Simulation summary

| Compound | Space group | System | Method | Remark | Smallest-magnitude principal value of the ⁶⁹Ga hyperfine tensor [MHz] | Intermediate-magnitude principal value of the ⁶⁹Ga hyperfine tensor [MHz] | ⁶⁹Ga principal hyperfine coupling constant (largest in magnitude) [MHz] |
|---|---|---|---|---|---|---|---|
| GaN | - | cadmium–lithium defect pair (Cd$_{Ga}$–Li$_{i}$), charge +1, spin 1/2, about Cs symmetry, nucleus: Ga with 4 N at 1.92 to 2.00 Å and 1 Li at 2.41 Å, 5.25 Å from the atom with the most spin, mean of 2 alike | DFT-HSE06 | the isotropic part lacks core polarization | -16.5 | -22.3 | -23.3 |
| β-Ga$_2$O$_3$ | C2/m | nitrogen–sulfur defect pair (N$_{O}$–S$_{O}$), charge 0, spin 1/2, on the O site with 3 Ga at a mean 1.91 Å and the O site with 3 Ga at a mean 1.87 Å, about C1 symmetry, nucleus: Ga with 1 N at 1.94 Å and 5 O at 1.95 to 2.14 Å, 1.94 Å from the atom with the most spin | DFT-HSE06 | this charge is never the stable one; the isotropic part lacks core polarization | -108 | -113 | -115 |